Calculated properties

r2SCAN-D4//ωB97X-D3(BJ) run on gas-phase dissociative electron attachment e⁻ + GeMe(CF3) → Ge(CF3)⁻ + CH3 (remark: not checked against measurements) finished: thermodynamic threshold (T = 0 K) = 0.73 eV